Calculated properties

## NiV2Se4 in C2/m
r²SCAN results
position of the reflectivity dip: 520 nm
reflectance R(λ_dip): 34 %

## PrAgPb in P63mc
r²SCAN results
position of the reflectivity dip: 460 nm
reflectance R(λ_dip): 47 %

## Ba5InZn4 in P4/mmm
r²SCAN results
position of the reflectivity dip: 690 nm
reflectance R(λ_dip): 55 %

## Hf3MgN4 in Pm-3m
r²SCAN results
position of the reflectivity dip: 420 nm
reflectance R(λ_dip): 2 %

## Se2Sn2Te in Immm
r2SCAN+rVV10 results
position of the reflectivity dip: 730 nm
reflectance R(λ_dip): 40 %

## CaHfIr2Al in I-4m2
r²SCAN results
position of the reflectivity dip: 560 nm
reflectance R(λ_dip): 43 %

## NiSrZn in P-6m2
r²SCAN results
position of the reflectivity dip: 510 nm
reflectance R(λ_dip): 53 %

## AgCa3Ga3Si2 in P-62m
r²SCAN results
position of the reflectivity dip: 400 nm
reflectance R(λ_dip): 50 %

## Te2Ti3 in I4/mmm
r2SCAN+rVV10 results
position of the reflectivity dip: 500 nm
reflectance R(λ_dip): 38 %

## Ag3Al4Sr2Zn in P-4m2
r²SCAN results
position of the reflectivity dip: 670 nm
reflectance R(λ_dip): 66 %

## Ga2Ni6Sm3 in Im-3m
r²SCAN results
position of the reflectivity dip: 390 nm
reflectance R(λ_dip): 47 %

## AlAuPdSc in F-43m
r²SCAN results
position of the reflectivity dip: 420 nm
reflectance R(λ_dip): 30 %

## Sc2Zn16Si in R3m
r²SCAN results
position of the reflectivity dip: 700 nm
reflectance R(λ_dip): 58 %

## Al8Ir2V in Immm
r²SCAN results
position of the reflectivity dip: 520 nm
reflectance R(λ_dip): 44 %

## ordered Ta0.5Nb0.5Se2 in P-6m2
r2SCAN+rVV10 results
position of the reflectivity dip: 610 nm
reflectance R(λ_dip): 30 %

## PdS6Zr3 in R-3
r²SCAN results
position of the reflectivity dip: 600 nm
reflectance R(λ_dip): 26 %

## TiGaSb in P4/nmm
r²SCAN results
position of the reflectivity dip: 670 nm
reflectance R(λ_dip): 43 %

## SeTa in R-3m
r2SCAN+rVV10 results
position of the reflectivity dip: 390 nm
reflectance R(λ_dip): 42 %

## CoMgRhZr in F-43m
r²SCAN results
position of the reflectivity dip: 450 nm
reflectance R(λ_dip): 44 %

## YHfRh in Imma
r²SCAN results
position of the reflectivity dip: 400 nm
reflectance R(λ_dip): 46 %

## AcCuGa6 in P4/mmm
r²SCAN results
position of the reflectivity dip: 620 nm
reflectance R(λ_dip): 58 %

## VCoAl2 in P4/mmm
r²SCAN results
position of the reflectivity dip: 420 nm
reflectance R(λ_dip): 41 %

## Ag3In4La2Zn in P-4m2
r²SCAN results
position of the reflectivity dip: 500 nm
reflectance R(λ_dip): 45 %

## ordered Ba0.8Ca0.2Zn in P4/mmm
r²SCAN results
position of the reflectivity dip: 650 nm
reflectance R(λ_dip): 54 %

## Sc4NiZn2Ga in R-3m
r²SCAN results
position of the reflectivity dip: 500 nm
reflectance R(λ_dip): 43 %

## MgScZr2 in P4mm
r²SCAN results
position of the reflectivity dip: 480 nm
reflectance R(λ_dip): 51 %

## Al2Cu2IrNiTi2 in P-4m2
r²SCAN results
position of the reflectivity dip: 420 nm
reflectance R(λ_dip): 43 %

## CuGaAl in P4/nmm
r²SCAN results
position of the reflectivity dip: 600 nm
reflectance R(λ_dip): 43 %

## GeSbV6 in Pm-3
r²SCAN results
position of the reflectivity dip: 440 nm
reflectance R(λ_dip): 57 %

## Y2Ag in Pnma
r²SCAN results
position of the reflectivity dip: 430 nm
reflectance R(λ_dip): 42 %

## Ni8RhS8 in Fm-3m
r²SCAN results
position of the reflectivity dip: 400 nm
reflectance R(λ_dip): 47 %

## BaPdPt2Ga4 in R-3m
r²SCAN results
position of the reflectivity dip: 420 nm
reflectance R(λ_dip): 33 %